Calculated properties

## gas-phase dissociative ionization e⁻ + BHMe → BH⁺ + CH3 + 2 e⁻
r2SCAN-D4//ωB97X-D3(BJ) results
remark: not checked against measurements
thermochemical threshold energy at 0 K: 13.27 eV

## gas-phase ion-pair dissociation e⁻ + WSF3 → WF3⁺ + S⁻ + e⁻
B2GP-PLYP-D3(BJ)//ωB97X-D3(BJ) results
remark: not checked against measurements; a ground state's spin is unsure
thermochemical threshold energy at 0 K: 11.55 eV

## the gas-phase ion-pair formation e⁻ + GeF3(OH) → GeF3⁺ + OH⁻ + e⁻
r2SCAN-D4//ωB97X-D3(BJ) results
remark: not checked against measurements
thermochemical threshold energy at 0 K: 12.80 eV

## gas-phase dissociative electron attachment e⁻ + ZnMe(O2CH) → Zn(O2CH)⁻ (rearranged) + CH3
CCSD(T)//ωB97X-D3(BJ) results
remark: not checked against measurements
thermochemical threshold energy at 0 K: 1.31 eV

## gas-phase dissociative electron attachment e⁻ + SiMe2Et → SiMe2 + C2H5⁻
CCSD(T)//ωB97X-D3(BJ) results
remark: not checked against measurements
thermochemical threshold energy at 0 K: 2.71 eV

## gas-phase dissociative ionization e⁻ + TiMeCl3 → TiMeCl2 + Cl⁺ + 2 e⁻
r2SCAN-D4//ωB97X-D3(BJ) results
remark: not checked against measurements
thermochemical threshold energy at 0 K: 17.51 eV

## reaction ZnCl2(NH3)(g) + e⁻ → ZnCl2⁻(g) + NH3(g)
PBE0-D3(BJ)//ωB97X-D3(BJ) results
remark: not checked against measurements
thermochemical threshold energy at 0 K: -0.28 eV

## gas-phase dissociative ionization e⁻ + SnMe3(vinyl) → SnMe3 + C2H3⁺ + 2 e⁻
ωB97M-V//ωB97X-D3(BJ) results
remark: not checked against measurements
thermochemical threshold energy at 0 K: 11.77 eV

## gas-phase dissociative ionization e⁻ + GaMe3(AsH3) → GaMe2(AsH3) + CH3⁺ + 2 e⁻
PBE0-D3(BJ)//ωB97X-D3(BJ) results
remark: not checked against measurements
thermochemical threshold energy at 0 K: 13.12 eV

## gas-phase ion-pair formation e⁻ + Rh(acac)(C4H6) → Rh(acac)⁻ + 1,3-C4H6⁺ + e⁻, acac: acetylacetonato, ligand: butadiene
ωB97M-V//ωB97X-D3(BJ) results
remark: not checked against measurements; a ground state's spin is unsure; spin-contaminated
thermochemical threshold energy at 0 K: 11.09 eV

## gas-phase dissociative ionization e⁻ + Ru(Me-amd)2(CO) → Ru(Me-amd)(CO) + Me-amd⁺ (rearranged) + 2 e⁻, Me-amd: N,N'-dimethylacetamidinato
PBE0-D3(BJ)//ωB97X-D3(BJ) results
remark: not checked against measurements
thermochemical threshold energy at 0 K: 11.72 eV

## the gas-phase ion-pair formation e⁻ + GeMe(OMe) → GeMe⁺ + OCH3⁻ + e⁻
PBE0-D3(BJ)//ωB97X-D3(BJ) results
remark: not checked against measurements
thermochemical threshold energy at 0 K: 9.32 eV

## DEA reaction of an isolated B(NH2) molecule yielding B⁻ and neutral NH2
ωB97M-V//ωB97X-D3(BJ) results
remark: not checked against measurements
thermochemical threshold energy at 0 K: 5.38 eV

## I⁺ fragment ion production via e⁻ + MoO2I2 → MoO2I + I⁺ + 2e⁻ in the gas phase
B2GP-PLYP-D3(BJ)//ωB97X-D3(BJ) results
remark: not checked against measurements; includes a large, rough spin-orbit shift
thermochemical threshold energy at 0 K: 13.47 eV

## gas-phase dissociative ionization e⁻ + SH(NEtMe) → SH⁺ + NEtMe + 2 e⁻
r2SCAN-D4//ωB97X-D3(BJ) results
remark: not checked against measurements
thermochemical threshold energy at 0 K: 12.62 eV

## gas-phase dissociative ionization e⁻ + MoCl2(PMe3) → MoCl2 + PMe3⁺ + 2 e⁻
B2GP-PLYP-D3(BJ)//ωB97X-D3(BJ) results
remark: not checked against measurements
thermochemical threshold energy at 0 K: 9.61 eV

## gas-phase DEA reaction GeF2(OH)2 + e⁻ → GeF(OH)2 + F⁻
ωB97M-V//ωB97X-D3(BJ) results
remark: not checked against measurements
thermochemical threshold energy at 0 K: 2.02 eV

## gas-phase ion-pair formation e⁻ + GeMe2Br → GeMeBr⁺ + CH3⁻ + e⁻
CCSD(T)//ωB97X-D3(BJ) results
remark: not checked against measurements
thermochemical threshold energy at 0 K: 10.38 eV

## dissociative electron ionisation of isolated Fe(CO)3(NH3) (products: Fe(CO)3, NH3⁺, 2 e⁻)
r2SCAN-D4//ωB97X-D3(BJ) results
remark: not checked against measurements
thermochemical threshold energy at 0 K: 11.27 eV

## reaction (CF3)2C=CH2(g) + e⁻ → (CF3)2CCH⁺(g) + H⁻(g) + e⁻, parent molecule: hexafluoroisobutene
ωB97M-V//ωB97X-D3(BJ) results
remark: not checked against measurements
thermochemical threshold energy at 0 K: 13.70 eV

## gas-phase dissociative ionization e⁻ + i-C4H10 → iPr⁺ + CH3 + 2 e⁻, parent molecule: isobutane
PBE0-D3(BJ)//ωB97X-D3(BJ) results
thermochemical threshold energy at 0 K: 10.92 eV

## gas-phase dissociative ionization e⁻ + HfCl3(OtBu) → HfCl2(OtBu)⁺ + Cl + 2 e⁻
r2SCAN-D4//ωB97X-D3(BJ) results
remark: not checked against measurements
thermochemical threshold energy at 0 K: 12.23 eV

## gas-phase dissociative ionization e⁻ + SiMe2 → SiMe⁺ + CH3 + 2 e⁻
PBE0-D3(BJ)//ωB97X-D3(BJ) results
remark: not checked against measurements
thermochemical threshold energy at 0 K: 10.15 eV

## dissociative attachment of a free electron to TeOCl2 (gas phase, products TeOCl⁻ and Cl)
CCSD(T)//ωB97X-D3(BJ) results
remark: not checked against measurements; a ground state's spin is unsure
thermochemical threshold energy at 0 K: 0.40 eV

## the gas-phase dissociative ionization e⁻ + nPrOH → CH2CH2OH + CH3⁺ + 2 e⁻, parent molecule: 1-propanol
CCSD(T)//ωB97X-D3(BJ) results
thermochemical threshold energy at 0 K: 13.59 eV

## formation of the CO⁺/Co(SiH3)⁻ ion pair in electron collisions with free Co(SiH3)(CO) molecules
B2GP-PLYP-D3(BJ)//ωB97X-D3(BJ) results
remark: not checked against measurements; the double hybrid and the other functionals disagree; a ground state's spin is unsure; an electronic state is unsure
thermochemical threshold energy at 0 K: 15.36 eV

## Br⁺ fragment ion production via e⁻ + SiHCl2Br → SiHCl2 + Br⁺ + 2e⁻ in the gas phase
CCSD(T)//ωB97X-D3(BJ) results
remark: not checked against measurements
thermochemical threshold energy at 0 K: 15.63 eV

## gas-phase dissociative attachment (e + SiF4(NH3) → F + SiF3(NH3)⁻, anion made up of weakly associated fragments)
r2SCAN-D4//ωB97X-D3(BJ) results
remark: not checked against measurements
thermochemical threshold energy at 0 K: 4.74 eV

## gas-phase dissociative electron attachment e⁻ + Hdmap → CH2NMe2 + CH3CHOH⁻, parent molecule: 1-dimethylamino-2-propanol
PBE0-D3(BJ)//ωB97X-D3(BJ) results
remark: not checked against measurements
thermochemical threshold energy at 0 K: 3.66 eV

## gas-phase dissociative ionization e⁻ + HfCp2F → HfCpF + Cp⁺ + 2 e⁻
ωB97M-V//ωB97X-D3(BJ) results
remark: not checked against measurements; spin-contaminated
thermochemical threshold energy at 0 K: 12.78 eV

## gas-phase dissociative electron attachment e⁻ + HfBr(NMe2)2 → Hf(NMe2)2 + Br⁻
r2SCAN-D4//ωB97X-D3(BJ) results
remark: not checked against measurements
thermochemical threshold energy at 0 K: 1.62 eV

## gas-phase dissociative ionization e⁻ + NHtBu → (CH3)2CNH⁺ + CH3 + 2 e⁻, parent molecule: tert-butylaminyl radical
ωB97M-V//ωB97X-D3(BJ) results
remark: not checked against measurements
thermochemical threshold energy at 0 K: 9.61 eV